DFT results

optB88-vdW//rev-vdW-DF2 predicts that the reaction AlCpCl* → AlCl* + (Cp)* on Al/Cu-terminated θ-CuAl2(101) (remark: this method puts whole depositions too far uphill) has a reaction energy (each species adsorbed separately) of 0.18 eV. rev-vdW-DF2 gives the reaction Ir(EtCp)(cod)* + O* → Ir(cyclo[CCH2CH2CHCHCH2CH2CH])(EtCp)* + OH* on Ir(211) (cod: 1,5-cyclooctadiene) (remark: this method puts whole depositions too far uphill; an adsorbate's ring lies on the surface, and has nearly left its metal) a reaction energy (each species adsorbed separately) of -1.23 eV. rev-vdW-DF2//r²SCAN+rVV10 predicts that the etch step *HfF4 + *O + HF(g) + HF(g) → *HfF4-F + *O-H + HF(g) (HF splitting its H-F bond over HfF4 and O, with a second HF as the proton's relay) on fluorine-terminated m-HfO<sub>2</sub>(-111) with a F surface density of 18.3 nm⁻² (at a site where one Hf atom starts bonded to O at 1.96, O at 1.98, O at 2.22, F at 2.01, F at 2.05, F at 2.14, F at 2.34 Å, 1.31 nm² cell) (remark: not checked against measurements; an adsorbed atom ends beneath the surface; other bonds change too; the surface is metastable, as it has a lower form) has a reaction energy (from the separated reactants to the separated products, at the best site found) of -0.17 eV. r²SCAN+rVV10//rev-vdW-DF2 predicts that the surface reaction Al(N(CH<sub>3</sub>)<sub>2</sub>)Cl(ads) → Al(N(CH<sub>3</sub>)<sub>2</sub>)(ads) + Cl(ads) on RuAl(110) with Al/Ru termination (remark: this method puts whole depositions too far uphill; the slab's lower magnetic state isn't used) has a reaction energy (each species adsorbed separately) of 0.26 eV. rev-vdW-DF2//r²SCAN+rVV10 gives the reaction Zn-O-H* + SiH(NMe2)3 → Zn-O-SiH(NMe2)2* + HNMe2 (next cycle's ligand exchange; following O-H* + ZnMe2 → O-ZnMe* + CH4 and then O-ZnMe* + H2O → O-Zn(OH)* + CH4; the grafted Zn is bonded to one O and one OH of the surface) on (101) face of α-cristobalite (SiO<sub>2</sub>) bearing 4.9 single silanols (≡Si–OH) per square nanometre (1.63 nm² cell) (remark: not checked against measurements; the reference surface relaxed to a lower form) a reaction energy (from the separated reactants to the separated products) of -0.62 eV and a reaction energy (from the separated reactants to the separated products, at the best site found) of -0.82 eV. RPBE//rev-vdW-DF2 predicts that HCOOH(ads) → COOH(ads) + H(ads) on Ru(0001) at a CH<sub>2</sub>CHCHCH<sub>2</sub> precoverage of 2.0 nm⁻² (1.02 nm² cell) (remark: not checked against measurements) has a reaction energy (each species adsorbed separately) of -0.75 eV. r²SCAN on r²SCAN+rVV10 geometries predicts that the reaction Ge-Se + HCl → Ge-Cl + H-Se of one molecule with one Ge-Se bond in GeSe with an amorphous structure (at one 2.4 Å bond picked as typical, with the attacked Ge bonded to 4 Se, and the leaving Se to 2 Ge at an angle of 98° to the bond) (remark: the same calculation in r2SCAN+rVV10 missed its lab check on reaction energies; a learned potential made the glass) has a reaction energy (from the free gas and the empty glass, negative if favourable) of 1.11 eV. rev-vdW-DF2 predicts that the elementary step CH<sub>3</sub>OH* → CH<sub>2</sub>OH* + H* on the Al/Cu-terminated η2-CuAl(001) surface, with cell axes ordered b < c < a (remark: not checked against measurements) has a reaction energy (each species adsorbed separately) of -0.06 eV. RPBE//r²SCAN+rVV10 gives the etch step NF3(g) → F (on 1 C) + NF2 (near the surface, with no covalent bond to it) (NF3 breaking its N-F bond) on bare diamond(100)-(2×1) with unbuckled dimers (1.01 nm² cell) (remark: not checked against measurements; a structure isn't fully relaxed; its electronic state is in doubt; r2SCAN+rVV10's magnetism here may be an artefact) a reaction energy (from the separated reactants to the product) of -1.40 eV. RPBE//r²SCAN+rVV10 predicts that the etch step (*N)2SiF2 + HCl(g) → (*N)SiClF2 + *NH (HCl breaking the Si-N back bond; once the site has reacted with 1 HF; the site also has a dative bond to *NH2) on β-Si<sub>3</sub>N<sub>4</sub>(0001) slab capped with 6.0 OH/nm² and 6.0 NH/nm² (1.50 nm² cell) (remark: not checked against measurements; other bonds change too; the surface is metastable, as it has a lower form) has a reaction energy (from the separated reactants to the product, at the best site found) of -1.22 eV. optB88-vdW//rev-vdW-DF2 predicts that the dissociation of adsorbed Si<sub>2</sub>H<sub>6</sub> into adsorbed SiH<sub>3</sub>SiH<sub>2</sub> and H on the I-covered, Si-terminated Mo<sub>3</sub>Si(110) surface (5.9 I nm⁻²) (1.35 nm² cell) (remark: not checked against measurements; it may split as it lands) has a reaction energy (each species adsorbed separately) of 0.39 eV. RPBE//r²SCAN+rVV10 gives the ligand transfer F* + Sn(acac)2 → acac* + SnF(acac), which hands acac to a top Hf atom (originally bonded to 6 F) on amorphous-state HfF<sub>4</sub> (1.39 nm² cell) (remark: not checked against measurements; one site of one small amorphous model) a reaction energy (from the separated reactants to the separated products) of -0.76 eV.